{"compound": "P42/nmc-phase Hf0.5Zr0.5O2 with 12.5% Gd and 6.25% Si cation substitution, compensated by vacancies on 3.12% of the O sites", "system": "unstressed, disorder represented by a single Hf13Zr13Gd4Si2O62 quasirandom cell", "method": "HSE06 on r²SCAN+rVV10 geometries", "remark": "not checked against measurements; a more distorted form of the stress-free polar phase is lower; the tetragonal cell is distorted, and is tetragonal only on average; 4f levels left out", "highest occupied level relative to that of the polar Pca2_1 phase, aligned at the anions [eV]": -0.01, "CBO with respect to the polar Pca21 phase, aligned at the anions [eV]": 0.13}
{"compound": "gas-phase ion-pair formation e⁻ + ZnH(NMe2) → ZnH⁺ + NMe2⁻ + e⁻", "method": "CCSD(T)//ωB97X-D3(BJ)", "remark": "not checked against measurements", "thermochemical threshold at 0 K [eV]": 10.51}
{"compound": "aqueous conversion of [CeCl(H2O)7]³⁺ (square antiprismatic, singlet) to [CeCl(H2O)8]³⁺ (tricapped trigonal prismatic, singlet)", "system": "water gained or lost referenced to the liquid", "method": "r²SCAN-D4/SMD//B3LYP-D4 with no outer waters", "remark": "not checked against measurements", "ΔG° at 25 °C [kJ mol⁻¹]": -3.0}
{"compound": "B-substituted polar orthorhombic HfO2 with B on 12.5% of cation sites and 3.12% of the O sites vacant to compensate it", "system": "unstressed, disorder represented by a single Hf28B4O62 quasirandom cell", "method": "DFT (PBEsol)", "average low-frequency dielectric constant at constant strain": 21.0, "static dielectric constant along the long a axis at fixed strain": 18.2, "static relative permittivity εr along the b axis at constant strain": 21.5, "static dielectric tensor component ε33 at fixed strain, with 3 along the polar axis c": 23.2}
{"compound": "orthorhombic TiSi2", "space_group": "Fddd, No. 70", "system": "H_i diffusion", "method": "RPBE on rescaled r²SCAN geometries", "remark": "not checked against measurements", "migration energy for three-dimensional diffusion excluding zero-point energy [eV]": 0.42, "3D diffusion barrier with r2SCAN zero-point correction [eV]": 0.40}
{"compound": "the reaction SiCl3I* → SiCl2I* + Cl* on Si-terminated CoSi2(111)", "method": "r²SCAN+rVV10//rev-vdW-DF2", "remark": "not checked against measurements", "reaction energy relative to isolated adsorbed species, without coadsorbate interactions [eV]": -1.09}
{"compound": "gas-phase dissociative ionization e⁻ + ZrF4(NCMe) → ZrF3(NCMe)⁺ + F + 2 e⁻", "system": "NCMe: acetonitrile", "method": "r²SCAN-D4//ωB97X-D3(BJ)", "remark": "not checked against measurements", "thermochemical threshold at 0 K [eV]": 12.23}
{"compound": "beta-Si3N4", "space_group": "P63/m, No. 176", "system": "Si-site As (AsSi), charge 0, spin 1/2, about Cs symmetry, nucleus: N with 2 Si at 1.75 Å and 1 As at 1.85 Å, 1.85 Å from the atom with the most spin", "method": "DD-PBE0 on HSE06 geometries", "remark": "this charge is never the stable one", "a_iso(¹⁴N) [MHz]": 8.38, "¹⁴N anisotropic hyperfine constant b (A∥ = a + 2b) [MHz]": 1.56, "CQ(¹⁴N) [MHz]": -3.35, "net spin within the atom's Voronoi cell [electrons]": 0.027}
{"compound": "pristine W(110)", "system": "reaction Hf(NMe2)4 → C8H23HfN4* + H* (by C-H scission; Hf(NMe2)4 = tetrakis(dimethylamido)hafnium) at a full inhibitor layer of trimethoxy(propyl)silane (bound by Si(nPr)(OMe)3 → SiC5H13O2* + CH2O* + ½ H2; 2.0 per nm²), slab cell with a surface area of 1.48 nm²", "method": "r²SCAN+rVV10", "remark": "an unconfirmed saddle; the inhibitors move aside, over an unknown barrier", "C–H distance between the reacting atoms in the transition state [Å]": 1.59, "H–W distance between the reacting atoms in the transition state [Å]": 1.83, "C–W distance between the reacting atoms in the transition state [Å]": 2.54}
{"compound": "AlH2(CH3)(ads) → AlH(CH3)(ads) + H(ads) on CoAl(110) with mixed Al/Co termination", "method": "optB88-vdW//rev-vdW-DF2", "remark": "the same calculation in rev-vdW-DF2 missed its lab check", "energy barrier for the surface reaction from the adsorbed initial state [eV]": 0.01, "apparent activation energy relative to the gas-phase reactant [eV]": -3.49}
{"compound": "electron-impact cracking of IrO2Cl2 gas to IrO2Cl⁺ + Cl + 2e⁻", "method": "PBE0-D3(BJ)//ωB97X-D3(BJ)", "remark": "not checked against measurements", "thermochemical threshold at 0 K [eV]": 11.84}
{"compound": "non-crystalline SiO2 with 4.1 surface OH groups per square nanometer", "system": "bis(ethylcyclopentadienyl)ruthenium adsorbed on a full inhibitor layer of hexamethyldisilazane (bound by SiMe3(NHSiMe3) + H* → SiC3H9* + SiC3H11N; 2.8 per nm²), less one molecule per cell,, 10 Pa gas pressure, 1.45 nm² cell", "method": "transition-state theory on r²SCAN+rVV10", "remark": "not checked against measurements; one patch of a glass that a learned potential made; the slab has a lower form; with estimated vibrations", "log10 of the equilibrium fractional coverage by the intact molecule at 250 °C, ignoring reactions": -8.0}
{"compound": "hexagonal PbPdY", "space_group": "P-62m, No. 189", "system": "r²SCAN geometry", "method": "HSE06 + Boltzmann transport with a constant relaxation time", "remark": "the same calculation in r2SCAN missed its lab check on Hall coefficients for a constant mean free path; so anisotropic that a polycrystal's value can lie far from the mean", "ordinary Hall effect (OHE) coefficient in a weak a-axis magnetic field at 295 K (negative for electrons) [×10⁻¹⁰ m³/C]": -0.985, "weak-field ordinary Hall constant at 295 K for a c-axis field (positive if hole-like) [×10⁻¹⁰ m³/C]": 23.9, "orientation-averaged normal Hall coefficient at 295 K (low field, negative for n-type conduction) [×10⁻¹⁰ m³/C]": 7.31}
{"compound": "gaseous CHFClI⁺", "system": "doublet, cation of: chlorofluoroiodomethane", "method": "ωB97X-D3(BJ)", "net atomic charge of carbon in the Hirshfeld scheme [e]": 0.11, "net atomic charge of hydrogen in the Hirshfeld scheme [e]": 0.11, "net atomic charge of fluorine in the Hirshfeld scheme [e]": 0.00, "net atomic charge of chlorine in the Hirshfeld scheme [e]": 0.18, "net atomic charge of iodine in the Hirshfeld scheme [e]": 0.60, "Hirshfeld Nα − Nβ for the C atom": 0.01}
{"compound": "bare (111) surface of Cu2O", "system": "ordered monolayer of the thiol C11H25NS (R-SH → RS* + H*, R = 11-aminoundecyl, H* on a surface anion), 3.23 molecules/nm², 1 per cell", "method": "rev-vdW-DF2", "remark": "a non-stoichiometric surface may be more stable; includes a rearrangement of the surface", "n(gauche) for the tail bonds [per cell]": 0, "average number of bonds to the surface [per molecule]": 2, "average S–Cu bond length (molecule–surface) [Å]": 2.18}
{"compound": "RhAl(110) surface (CsCl prototype) with one aluminum adatom per simulation cell", "system": "simulation cell covering 100 Å² of surface", "method": "DFT (r2SCAN)", "avg. Al-Al bond length (added atom to substrate) [Å]": 2.84, "average Rh–Al bond length between deposited atoms and the substrate [Å]": 2.36}
{"compound": "amorphous multicomponent oxide with In, Ga and Zn cations in a mole ratio of 1:2:1", "system": "O atom (neighbours Ga at 1.86 Å (which has 4 O), Ga at 1.92 Å (5 O), In at 2.08 Å (6 O); 2.45 Å from the defect) at interstitial H (charge -1; as H on metal; nearest metals Zn at 1.7 Å, Ga at 1.9 Å, Ga at 2.5 Å, Ga at 2.8 Å and Zn at 3.1 Å)", "method": "DFT (r2SCAN)", "remark": "not checked against measurements; a learned potential made the glass; usually not the lowest form at this charge; includes a lasting rearrangement of the glass; without the cell's charged background, about 0.2 eV higher per unit of positive charge; with the core hole its sign may differ", "O 1s BE shift (initial state only) vs. mean O BE of the defect-free film [eV]": -0.34, "initial-state chemical shift of the O 1s XPS binding energy from the same atom's defect-free value [eV]": -0.95}
{"compound": "hexagonal CdSe", "space_group": "P63mc, No. 186", "system": "extrinsic SF on (0001), periodic images 53 Å apart", "method": "TASK on r²SCAN geometries", "remark": "not checked against measurements", "computed decrease in band gap [eV]": 0.035, "VBM shift relative to the perfect crystal [eV]": 0.010, "conduction band offset relative to the perfect crystal (positive upward) [eV]": -0.025}
{"compound": "wet-chemical oxidation of silicon by an aqueous HF/H2O2 mixture as modeled at the Si-Si bond of the Si(SiH3)(OH)2-SiH3 cluster", "system": "stepwise oxidation mechanism, with 3 additional explicit waters, etchant as a preformed complex at 1 M", "method": "ωB97M-V/C-PCM//B3LYP-D4", "remark": "this method missed its lab check; the change with temperature is unreliable", "log10 of the pseudo-first-order Eyring rate constant per bond in s⁻¹ at 80 °C and 1 mol/L preassociated etchant": -2.6}
{"compound": "the aqueous cleavage of the Si-Ge bond of Si(GeH3)2(OH)-GeH3 (a cluster model of SiGe) by OH⁻", "system": "3 further explicit waters, etchant at 1 mol/L, associative path", "method": "ωB97M-V/SMD//B3LYP-D4", "remark": "this method missed its lab check", "relative Gibbs energy of the pre-reactive complex (25 °C, separated reactants as zero) [kJ mol⁻¹]": -16.0, "Gibbs free energy of the first transition state (Si-O bond formation) relative to the separated reactants at 25 °C [kJ mol⁻¹]": 42.9, "Gibbs free energy at 25 °C of adduct intermediate Int1 referenced to the infinitely separated reactants [kJ mol⁻¹]": 9.4, "Gibbs free energy of TS2 (Si–Ge bond cleavage) relative to the separated reactants at 25 °C [kJ mol⁻¹]": 12.2, "relative Gibbs energy ΔG of INT2 (bond cleaved, incoming group bound to the central atom, 25 °C, separated reactants as zero) [kJ mol⁻¹]": -21.7, "Gibbs free energy of TS3 (H transfer) relative to the separated reactants at 25 °C [kJ mol⁻¹]": -8.3}
{"compound": "*AlHF → *AlH + *F over Ir(111)", "method": "optB88-vdW//rev-vdW-DF2", "remark": "this method puts whole depositions too far uphill; a bond is so stretched that an adsorbate may be little more than its pieces", "reaction energy relative to isolated adsorbed species, without coadsorbate interactions [eV]": 2.40}
{"compound": "Si(100)-(2×1), with one NH2 and one H on each dimer, and every NH2 on the same side of the row", "system": "band of the symmetric C-H stretch of CH3 bonded to Si (3 modes per cell) at the reacting site after the step N-H* + SiMe3(NMe2) → N-SiMe3* + HNMe2, 1.2 nm² cell", "method": "rev-vdW-DF2", "remark": "not checked against measurements; the product may have lower forms", "IR intensity per cell from the dynamic dipole normal to the surface [km/mol]": 3.1}
{"compound": "AlH(CH3)(ads) → Al(CH3)(ads) + H(ads) on Al3Sc(111) with mixed Al/Sc termination", "method": "r²SCAN+rVV10//rev-vdW-DF2", "remark": "the same calculation in rev-vdW-DF2 missed its lab check; no saddle was found on the path", "forward barrier on the proposed reaction coordinate, measured from the adsorbed reactant [eV]": 0.31}
{"compound": "bulk ZrF4", "space_group": "C2/c", "system": "etch reaction ZrF4(s) + 3 HI(g) → ZrFI3(g) + 3 HF(g)", "method": "ωB97M-V//r²SCAN+rVV10", "remark": "only r2SCAN+rVV10 has a lab check's verdict", "overall reaction energy per removed atom [eV]": 3.68}
{"compound": "Sc-substituted polar orthorhombic HfO2 with Sc on 12.5% of cation sites and 3.12% of the O sites vacant to compensate it", "system": "ε_biax = 0%, (111) film, one Hf28Sc4O62 SQS, monodomain, axes: 1 long, 3 along P (P = 0 in fluorite)", "method": "r²SCAN+rVV10", "remark": "not checked against measurements", "piezoelectric constant e33 [C/m²]": -0.87, "piezoelectric constant e31 [C/m²]": -0.83, "piezoelectric constant e32 [C/m²]": -0.97, "piezoelectric constant e15 [C/m²]": -0.05, "piezoelectric constant e24 [C/m²]": 0.61}
{"compound": "gas-phase dissociation InF3(NCMe) → InF3 + MeCN", "system": "NCMe: acetonitrile", "method": "PBE0-D3(BJ)//ωB97X-D3(BJ)", "remark": "not checked against measurements", "dissociation energy at 0 K [eV]": 1.11}
{"compound": "*BHF2 → *BF2 + *H over Mo(110)", "method": "harmonic transition-state theory on r²SCAN+rVV10//rev-vdW-DF2", "remark": "the same calculation in rev-vdW-DF2 missed its lab check on barriers", "base-10 logarithm of the forward reaction rate constant in s⁻¹ at 200 °C": 12.0, "base-10 logarithm of the forward reaction rate constant in s⁻¹ at 300 °C": 12.3, "base-10 logarithm of the forward reaction rate constant in s⁻¹ at 400 °C": 12.5, "log10 of the site-normalized backward rate constant in s⁻¹ at unit coverages, 300 °C": 11.0, "log10 γ at 300 °C, γ = reaction probability per gas-surface collision": 0.0}
{"compound": "conversion of adsorbed CHCHCHCH and adsorbed oxygen into adsorbed CHCHCHC and adsorbed OH on Ru(0001)", "method": "optB88-vdW//rev-vdW-DF2", "remark": "the same calculation in rev-vdW-DF2 missed its lab check", "activation barrier from reactants adsorbed at infinite separation [eV]": 1.51}
{"compound": "amorphous In-Ga-Zn oxide (In:Ga:Zn = 2:3:1)", "system": "H atom (neighbours Ga at 1.61 Å (which has 3 O), In at 2.08 Å (5 O); nearest O at 2.65 and 2.67 Å) at an O vacancy holding one H (charge 0; as H on metal; the missing O was bonded to 2 In, 1 Ga and 1 Zn; nearest metals In at 1.9 Å, In at 2.0 Å, In at 2.6 Å, In at 2.8 Å and Ga at 3.4 Å)", "method": "HSE06 on r²SCAN geometries", "remark": "a learned potential made the glass; this form is never the stable one in HSE06", "s-like net spin within the atom's PAW radius [electrons]": 0.002}
{"compound": "reaction Ta(N(CH3)2)* → Ta(CH3NCH2)* + H* on N-terminated ε-TaN(10-11)", "method": "harmonic transition-state theory on rev-vdW-DF2", "remark": "this method missed its lab check on barriers; the barrier may be too low, as DFT didn't follow the whole path", "base-10 logarithm of the forward reaction rate constant in s⁻¹ at 200 °C": 8.4, "base-10 logarithm of the forward reaction rate constant in s⁻¹ at 300 °C": 9.1, "base-10 logarithm of the forward reaction rate constant in s⁻¹ at 400 °C": 9.6, "log10 of the site-normalized backward rate constant in s⁻¹ at unit coverages, 300 °C": -0.1}
{"compound": "conversion of adsorbed CH2C(O)CHC(CH2)O and adsorbed oxygen into adsorbed CH2C(O)CHC(CH)O and adsorbed OH on Rh(111)", "method": "r²SCAN+rVV10//rev-vdW-DF2", "remark": "not checked against measurements; the slab's lower magnetic state isn't used", "reaction energy relative to isolated adsorbed species, without coadsorbate interactions [eV]": 0.92}
{"compound": "the gas-phase dissociation RhOBr → RhO + Br", "method": "ωB97M-V//ωB97X-D3(BJ)", "remark": "not checked against measurements", "dissociation energy at 0 K [eV]": 2.64}